{"compound": "La2Ni2O3N", "space_group": "Fmmm, No. 69", "method": "PBEsol", "remark": "doubtful: the cell and its end members may not have kept one structure", "energy of mixing from LaNiO2 and LaNiN2 in the P4/mmm structure [meV/atom]": -34.45}